formula; case; theory; remark; result
shorted FeCAP made of (001)-oriented Pca21 Hf0.5Zr0.5O2 and W(110) electrodes; 8 cation planes thick, ordered alloy, bcc W strained to fit the film, abrupt single-domain model, polarization counted from cubic fluorite, polarized from bottom to top, with one added H atom between cation planes 5 and 6 from the bottom, one per 79 Å², neutral cell; PBEsol on r²SCAN+rVV10 geometries; not checked against measurements; formation energy of the added H, relative to H2 at 0 K, uncorrected 0.81 eV
wurtzite Al0.67Sc0.33N(0001) film sandwiched between two Pt(111) electrodes under short-circuit boundary conditions; 8 cation planes thick, ordered alloy with zigzag chains of the rarer cation, fcc Pt strained to fit the film, abrupt single-domain model, polarized from bottom to top, with one added H atom in the layer of cation plane 7 from the bottom, one per 55 Å², neutral cell; RPBE on r²SCAN+rVV10 geometries; not checked against measurements; formation energy of the added H, relative to H2 at 0 K, uncorrected 0.43 eV
polar Pca2_1 Hf0.5Zr0.5O2(001) slab between the Ti faces of two TiN(111) electrodes shorted together; 8 cation planes thick, ordered alloy, rock-salt TiN strained to fit the film, abrupt single-domain model, polarization counted from cubic fluorite, polarized from bottom to top, with one added H atom between cation planes 7 and 8 from the bottom, one per 79 Å², neutral cell; LDA on r²SCAN+rVV10 geometries; "not checked against measurements; the film became distorted at an interface"; formation energy of the added H, relative to H2 at 0 K, uncorrected -0.11 eV
shorted parallel-plate capacitor made of (0001)-oriented WZ Al0.67Sc0.33N and (111)-oriented, titanium-terminated TiN electrodes; 8 cation planes thick, ordered alloy with zigzag chains of the rarer cation, rock-salt TiN strained to fit the film, abrupt single-domain model, polarized from bottom to top, with one added H atom in the bottom electrode, one per 55 Å², neutral cell; r²SCAN+rVV10; "not checked against measurements; the electrode is strained by up to 5.6%"; "formation energy of the added H, relative to H2 at 0 K, uncorrected 2.57 eV; electron donation from the defect to the bottom electrode (BE) atoms by Bader partitioning -0.19; excess Bader electron count due to the defect, summed over the top electrode's own atoms -0.12; Bader charge of the added H -0.34 e; depth of the added H past the electrode's first metal plane 2.85 Å"